{"formula": "titanium tin sulfide TiSnS4", "sg": "P2/m", "case": "neutral Sn vacancy defect, 24-atom cell", "xc": "GGA-PBE", "remark": "doubtful: the cell, or its vacuum, may be too small for this result", "density of states N(E) averaged over approximately EF ± 0.4 eV [states/eV per atom]": 0.191}
{"formula": "lanthanum yttrium silicide LaYSi", "sg": "I4/mmm", "xc": "GGA-PBEsol", "density of states N(E) averaged over approximately EF ± 0.4 eV [states/eV per atom]": 1.078}
{"formula": "In4B2P3As3", "sg": "Cm", "xc": "WC", "density of states N(E) averaged over approximately EF ± 0.4 eV [states/eV per atom]": 0.048}
{"formula": "C15 ZrV2", "sg": "Fd-3m", "case": "neutral V vacancy, 24-atom cell", "xc": "GGA-PBEsol", "density of states N(E) averaged over approximately EF ± 0.4 eV [states/eV per atom]": 1.585}
{"formula": "Zr2NbCN2", "sg": "Imm2", "xc": "GGA-PBEsol", "remark": "doubtful: it relaxed to a cell whose proportions differ from the given one's by over 8%", "density of states N(E) averaged over approximately EF ± 0.4 eV [states/eV per atom]": 0.342}
{"formula": "filled skutterudite LaOs4P12", "sg": "Im-3", "xc": "GGA-PBEsol", "remark": "doubtful", "density of states N(E) averaged over approximately EF ± 0.4 eV [states/eV per atom]": 0.235}
{"formula": "ordered In0.5Ga0.5Sb0.5As0.5", "sg": "P3m1", "xc": "GGA-PBEsol", "density of states N(E) averaged over approximately EF ± 0.4 eV [states/eV per atom]": 0.127}
{"formula": "Zr2InC MAX phase", "case": "Ga dopant on an In site, 1 in 8", "xc": "r²SCAN", "density of states N(E) averaged over approximately EF ± 0.4 eV [states/eV per atom]": 0.303}
{"formula": "C15 HfW2", "sg": "Fd-3m", "case": "neutral W vacancy defect, 24-atom cell", "xc": "GGA-PBE", "density of states N(E) averaged over approximately EF ± 0.4 eV [states/eV per atom]": 0.702}
{"formula": "ordered HfZr0.5Ti1.5CN2", "sg": "Amm2", "xc": "GGA-PBEsol", "remark": "doubtful: the k-mesh, or the interpolation on it, may be too coarse", "density of states N(E) averaged over approximately EF ± 0.4 eV [states/eV per atom]": 0.314}
{"formula": "ordered W0.25Mo0.75N", "sg": "P-6m2", "case": "Cl dopant on a N site (next to 6 Mo), 1 in 16", "xc": "GGA-PBEsol", "density of states N(E) averaged over approximately EF ± 0.4 eV [states/eV per atom]": 0.437}
{"formula": "calcium nickel zinc phosphide CaNiZnP2", "sg": "I-4m2", "xc": "GGA-PBEsol", "density of states N(E) averaged over approximately EF ± 0.4 eV [states/eV per atom]": 0.417}
{"formula": "B32 LiCd", "case": "Hg dopant on a Cd site, 12.5% Hg", "xc": "GGA-PBE", "density of states N(E) averaged over approximately EF ± 0.4 eV [states/eV per atom]": 0.296}
{"formula": "WTi3Si2Ge2", "sg": "Pm", "case": "Sb dopant on a Si site (next to 6 Si, 5 Ti and 1 W), 1 in 8", "xc": "rev-vdW-DF2", "density of states N(E) averaged over approximately EF ± 0.4 eV [states/eV per atom]": 0.625}
{"formula": "CaF2-type nickel disilicide", "case": "As dopant on a Si site, 1 in 16", "xc": "SCAN", "density of states N(E) averaged over approximately EF ± 0.4 eV [states/eV per atom]": 0.270}
{"formula": "tungsten rhenium oxide W2ReO9", "sg": "Cmmm", "case": "neutral O vacancy defect (site 2 of 4), 24-atom cell", "xc": "GGA-PBE", "density of states N(E) averaged over approximately EF ± 0.4 eV [states/eV per atom]": 0.319}